Computed values

PBEsol gives Ca$_4$Cd$_3$CuO$_8$ in I4/mmm, tetragonal (remark: doubtful: the cell and its end members may not have kept one structure) a formation energy referenced to the P4/mmm phases of CaCuO$_2$ and CaCdO$_2$ of 9.188 meV/atom.